Simulation summary

Within HSE06+D3(BJ), YGaI (#164) is found to have a D(E) averaged from about 0.2 eV below to about 0.2 eV above E_F of 0.150 states/eV per atom.
Ta2WVS8 (#25) was studied in PBEsol+DMFT, where its largest lasting magnetic moment of any d shell in the paramagnetic regime equals 0.859 Bohr magnetons, its maximum short-time (τ = 0) d-shell moment equals 1.940 Bohr magnetons and its m*/m_band equals 1.554.
Cd2Hg2SeTeS2 (Cm) was studied in DFT (r2SCAN), where its mean separation ⟨d⟩ between sulfur and its 4 closest neighbors equals 2.593 Å.
Within hybrid DFT (HSE06), a Sb_Pd× center (12-fold site) in Pd6Sb2P (#157) (27-atom supercell) is found to have a D(E) averaged from about 0.4 eV below to about 0.4 eV above E_F of 0.337 states/eV per atom.
Within DFT-PBEsol, a neutral Cu vacancy (site 3 of 5) in Cu14InGa (P4/mmm) (32-atom cell, from the pure elements) is found to have a formation enthalpy of 0.57 eV.
NaAgIn2Te4 (#121) was studied in DFT-PBEsol (remark: doubtful: the gap is so narrow that the bands may be inverted), where its CBM effective mass equals 0.06 m₀.
Within DFT-PBEsol, BaRhCuSn2 (F222) (remark: doubtful: it relaxed to a cell whose proportions differ from the given one's by over 8%) is found to have a D(E) averaged from about 0.4 eV below to about 0.4 eV above E_F of 0.696 states/eV per atom.
Within DFT-PBEsol, Al2B4As3PSb2 (#8) is found to have a calculated band gap of 0.39 eV.
Zr5In (Cmmm) was studied in DFT-PBEsol, where its D(E) averaged from about 0.2 eV below to about 0.2 eV above E_F equals 1.132 states/eV per atom.
Within PET-MAD-S 1.6+D3(BJ) (machine-learned potential), Pb2HgS2I2 (C2/m) is found to have a bulk modulus of 23 GPa.
Cu2ZnSiS3Se (010) (#8) (t_film = 11.1 Å) was studied in hybrid DFT (HSE06), where its calculated lowest direct bandgap equals 2.720 eV.
HfZr3Ni2Ge2Si2 (#8) was studied in DFT-PBEsol, where its D(E) averaged from about 0.4 eV below to about 0.4 eV above E_F equals 0.529 states/eV per atom and its ΔH_mix relative to Hf2NiGeSi (C2/m) and Zr2NiGeSi (C2/m) equals 4.179 meV per atom.
Within DFT-PBEsol, Zr2Ti3Ge4 (P21/c) is found to have a Debye characteristic temperature from elastic data of 483.9 K.
Pt substituting for Ni in Ni2PTe2 (P63/mmc) (1 in 12) was studied in r2SCAN+D3(BJ), where its substitution energy equals 0.00 eV.
Within hybrid DFT (HSE06), MgPb4S4Se (Imm2) (remark: doubtful: it includes the strain energy of another functional's geometry) is found to have a ΔH_f of -0.71 eV per atom.
BaScAuS3 (010) (#11) (t_film = 7.8 Å) was studied in HISS, where its calculated lowest direct bandgap equals 3.239 eV.
Within DFT (r2SCAN), the (11-20) surface of rubidium hexafluororuthenate(V) (RbRuF6) (#166) (t_film = 3.9 Å) is found to have a largest single-site spin moment (m_max) of 1.836 Bohr magnetons.
Nb substituting for Ru in B2 RuAl (Pm-3m) (1 in 16) was studied in DFT (r2SCAN), where its D(E) averaged from about 0.4 eV below to about 0.4 eV above E_F equals 0.571 states/eV per atom.
Within DFT-PBEsol, Co2Al (100) (#65) (t_film = 8.0 Å) is found to have a total magnetic moment per atom of 0.70 Bohr magnetons per atom.
A nanosheet of Zr2SSe2Te (#8) (2-layer stack) was studied in r2SCAN+D3(BJ), where its average nearest-neighbor distance equals 2.658 Å, its out-of-plane distance between the outermost atoms equals 9.862 Å and its mean interlayer d-spacing equals 6.407 Å.
A (110) surface slab of Zr3AlN (roughly 10 Å in thickness, outermost Al sites occupied by Ga) was studied in DFT-PBEsol, where its D(E) averaged from about 0.2 eV below to about 0.2 eV above E_F equals 0.880 states/eV per atom.
Within PET-OMat-S (machine-learned potential), a S_As center (site 2 of 2) in In4As3Sb (#115) (1 out of 12) is found to have a substitution energy of -0.46 eV.
A Ca_K center in potassium iodate (KIO3) (#161) (1 out of 8) was studied in DFT-PBEsol, where its calculated widest DOS gap near the Fermi level E_F equals 2.316 eV and its calculated energy of the lowest unoccupied state relative to the highest occupied state equals 0.000 eV. As measured, undoped KIO3 (P1) has an optical gap of 4.02 eV (single crystal, 298 K, optical absorption edge).
Within DFT (r2SCAN), Sr4CaTe5 (110) (#139) (t_film = 9.8 Å) is found to have a surface energy per unit area of 0.33 J/m^2.
BaSrAu2Sn2 (Imm2) was studied in DFT-PBEsol, where its ΔH_f equals -0.69 eV per atom.
A Ta_Zr center (14-fold site) in Zr6FeSb2 (#157) (1 out of 18) was studied in DFT (r2SCAN), where its substitution energy equals 0.42 eV.
Within hybrid DFT (HSE06), Mg2Cd3STe4 (010) (#8) (t_film = 6.7 Å) is found to have an average nearest-neighbor distance of 2.647 Å, a distance between the top and bottom atomic planes of the slab of 5.029 Å and a min. internuclear distance of 2.422 Å.
Within mBEEF, K2PbSnGeSe4 (#8) is found to have an atomic volume of 30.2 Å^3/atom.
Within PET-OMat-S (machine-learned potential), a Cd_Na center in sodium tetrachlorogallate (NaGaCl4) (#19) (1 out of 4) is found to have a substitution energy of 3.03 eV.
A V_K× center in KBe4As3 (#123) (32-atom supercell) was studied in hybrid DFT (HSE06) (remark: doubtful), where its total spin moment per cell equals 0.000 Bohr magnetons and its largest single-site spin moment (m_max) equals 0.000 Bohr magnetons.
Within HISS+SOC, a Te_S center (site 2 of 4) in boron disulfide (BS2) (#14) (6.25% Te doping) is found to have a calculated widest DOS gap near the Fermi level E_F of 3.266 eV and a calculated energy of the lowest unoccupied state relative to the highest occupied state of 3.266 eV.
A Se_Si center (site 1 of 3) in open-framework elemental silicon (Si24) (1 out of 36) was studied in rev-vdW-DF2 (remark: doubtful), where its total spin moment per cell equals 0.224 Bohr magnetons and its largest single-site spin moment (m_max) equals 0.016 Bohr magnetons.